Simulation summary

crystal & case & theory & remark & lattice thermal conductivity at 300 K with a boundary scattering length of 20 nm [W/(m·K)] & lattice thermal conductivity at 300 K with a boundary scattering length of 100 nm [W/(m·K)] & lattice thermal conductivity at 300 K with a boundary scattering length of 1000 nm [W/(m·K)] \\
\hline
zinc blende SiC & Na dopant on a C site, charge state +2, 1 unpaired electron, off-center Na, free-carrier scattering neglected, defect concentration 1×10²⁰ cm⁻³ & HSE06 (partly with r²SCAN force constants) + T-matrix and Boltzmann transport & the same calculation in r2SCAN missed its lab check on dopants that give free carriers; the defect's scattering is probably a little low; leaves out scattering by the defect's spin or reorientation; from a small supercell, whose images affect the defect strongly; rough, as an atom is too loosely held to be harmonic & 27.9 & 56.6 & 90.2 \\